First-principles data

Compound & Symmetry & Theory & Result \\
\hline
InAg$_2$LiCl$_6$ & R3 & r²SCAN & energy above the ground-state hull 13 meV per atom; cohesive energy of the solid 2.97 eV/atom; theoretical density 4.02 g cm⁻³ \\
BiNi$_2$SrSb & P2$_1$/m & r²SCAN & absorption cross section per particle volume (C$_{abs}$/V) for a small sphere immersed in water, 400 to 700 nm 20 μm²/μm³; absorption cross section per particle volume (C$_{abs}$/V) for a small sphere immersed in water, 700 to 1350 nm 8.6 μm²/μm³ \\
Ni$_2$ScLa$_2$ & P4/mbm & r²SCAN & electron occupation of the 3d subshell per nickel atom 8.9; occupied Ni 3d band center relative to the Fermi level -1.85 eV \\
Pd$_2$CoSc$_4$ & R$\bar{3}$m & r²SCAN & Bader volume averaged over Sc sites 12.2 Å^3; Bader volume averaged over Co sites 20.4 Å^3; Bader volume averaged over Pd sites 32.5 Å^3 \\